r²SCAN+SOC run on (100)-oriented Pt2CuZn surface [No. 139], 4.0 Å film (remark: doubtful: it includes the strain energy of another functional's geometry) finished: E_surf = 1.9 J m-2
PET-MAD-S 1.6 (machine-learned potential) run on SrCa2Ir [Cmcm] finished: Voigt–Reuss–Hill shear modulus = 15.55 GPa, VRH-averaged elastic modulus E = 39.05 GPa, Poisson's ratio νH in the Hill approximation = 0.256, longitudinal sound speed in the polycrystalline material = 3.136 km/s, isotropic aggregate VS = 1.796 km/s, ΘD (elastic) = 189.1 K
r²SCAN+D3(BJ)-ATM run on Sc2As [No. 129] finished: mean density of states in a window of roughly ±0.2 eV centred on EF = 0.730 states/eV per atom
hybrid DFT (HSE06) run on (010)-oriented PdAg4Sn surface [No. 12], 8.5 Å film finished: computed energy band gap = 0.0 eV